Task: estimate the r2SCAN+rVV10 result for the reaction SiMe3(NMe2) → SiMe3* + NMe2* (dissociative adsorption) on bare rutile SnO2(110) (1.29 nm² surface cell) (remark: this method missed its lab check on barriers; a spin crossing wasn't calculated; charge probably enters the slab's conduction band, so it's sensitive to the k-mesh and method; sensitive to the slab's thickness; the path was followed in a higher electronic state).
Answer: backward reaction barrier 1.75 eV

Task: estimate the DFT-r2SCAN result for a near-interface Si dangling bond with three Si back-bonds at HfO2/Si(001) (0.7 Å into the Si from interface 2, the lower (001) face of Si against HfO2, total charge +1, reaction: Si-H → bare Si + H in a nearby bond) (remark: one path at one site in one model; the atom ends bonded to another, not bare; the products have a lower arrangement; a carrier stays in the bands, so the reacting atoms have another charge; the same calculation in HSE06 missed its lab check).
Answer: activation energy for the reverse reaction, E_a,r 0.54 eV and reaction energy ΔE_r (E_FS − E_IS) 1.32 eV